1. BaMo3Bi3 in P63/m: r2SCAN mean atomic volume 28 Å3/atom